Computed values

According to HISS, the (10-11) face of CoAs2O6 in #162 (9.1 Å film) (remark: not the ground state) has an EA of 4.4 eV.
According to DFT-r2SCAN, a (010)-oriented film of Ag2AlF5 (about 14 Å thick (on the ordered crystal's own axes), with Br for the outermost F) has an EA of 5.8 eV.
At the MS-B86bl level, the (110) face of ordered Hg0.5Zn0.5Te in #122 (8.9 Å film) shows an EA of 3.8 eV.
At the HSE06+D3 level, a two-dimensional crystal of ordered In0.5Ga0.5S in #8 (3 layers) (remark: doubtful) shows an EA of 3.3 eV.
At the r2SCAN+rVV10 level, a sheet of Pb3CdSSe3 in Imm2 (1 layer) (remark: doubtful) shows an EA of 3.3 eV.
At the r2SCAN+rVV10+SOC level, a sheet of La2PbI2 in R-3m (2 layers) shows an EA of 4.0 eV.
At the rev-vdW-DF2 level, a two-dimensional crystal of LuH2Br in #166 (1 layer) shows an EA of 3.3 eV.
According to rVV10, a sheet of InGa3TeSe3 in Cm (1 layer) (remark: doubtful) has an EA of 4.7 eV.
According to MGGAC, Te substituting for S in a sheet of HfS2 (1 in 24) has an EA of 5.2 eV.
According to DFT (LDA), the (0001) face of MgNiO3 in #148 (13.5 Å film) has an EA of 6.0 eV.
According to DFT-r2SCAN, the (11-20) surface of CsRhSe2 in P-3m1 (7.7 Å film) has an EA of 2.5 eV.
According to optB88-vdW, the (110) face of NaPbIrH6 in #216 (5.2 Å film) has an EA of 2.8 eV.
At the rVV10 level, a two-dimensional crystal of TaOI2 in #12 (1 layer) shows an EA of 4.2 eV.
At the DFT-HSE06 level, the (001) face of RhAsTe in #198 (6.2 Å film) shows an EA of 4.4 eV.
At the DFT-PBEsol level, the (100) face of IrSiTe in #14 (11.5 Å film) shows an EA of 4.8 eV.
According to DFT-HSE06, the (100) face of ordered CuIn0.5Al0.5Te2 in #121 (6.1 Å film) has an EA of 3.5 eV.